Computed values

Task: estimate the r²SCAN+rVV10 result for SiH(NMe2)3 adsorbed on bare anatase TiO2(101) (non-dissociative adsorption, θ = 0.86 nm⁻²) (remark: at best metastable, as a reacted form is lower in r2SCAN+rVV10).
Answer: adsorbate net charge from Bader analysis 0.18 e and vacuum level shift upon adsorption -1.24 eV

Task: estimate the HISS result for Ga-site Al near the a-Al₂O₃/a-InGa₃Zn₂O₈ interface (a-InGa₃Zn₂O₈ side, 0.3 Å from interface 1, site with 4 O nearest neighbors) (remark: one site in one model; shallow levels aren't counted).
Answer: q for E_VBM ≤ E_F ≤ E_CBM in a-InGa₃Zn₂O₈ 0.00 e